Computed values

## vacancy-ordered double perovskite rubidium hexachlorostannate
r²SCAN results
εs: 6

## Co2Ni3Cu2 (space group R3m)
PW91 results
net spin moment: 0.7 Bohr magnetons per atom

## HfZr2GeO8 (space group I-4)
GGA-PBEsol results
theoretical density: 7.201 g/cm3
mean NN distance: 1.939 Å
length of lattice vector a: 4.988 Å
c: 10.41 Å
⟨dNN⟩ (Ge site, 4-fold coordination): 1.785 Å

## ordered ZnS0.75Se0.25 (space group P3m1)
PET-OMAD-S (machine-learned potential) results
remark: without LO-TO splitting
highest Γ-point phonon frequency: 333 cm⁻¹

## ZrWAlC (space group P-6m2), at 8 GPa
GGA-PBE results
electronic DOS in a window of about ±0.2 eV centered on the Fermi energy: 0.557 states/eV per atom

## scandium(III) telluride, 2D sheet, +1% uniaxial strain along a shortest lattice vector
HSE results
calculated smallest valence-to-conduction band gap at the same k-point: 1.959 eV

## SrLaGaO4 (space group I4mm)
MACE-MPA-0 (machine-learned potential) results
formation energy per atom: -2.9 eV per atom

## wolframite-type scandium tantalate (space group P2/c), -1.5% uniaxial strain along [001]
r²SCAN results
strain energy: 1.981 meV per atom
σ_uniaxial (tensile > 0): -3.447 GPa